First-principles data

Within DFT (r2SCAN), V₂Ti (P6/mmm) (remark: the magnetic order is undecided) is found to have an energy gain of the FM state over the most stable alternative spin configuration of 3 meV per magnetic atom.